Crystal & Space group & Functional & Theoretical E$_{gap}$ [eV] \\
\hline
triclinic Li4SeSO8 & P-1 & PBE+D3 & 4.58 \\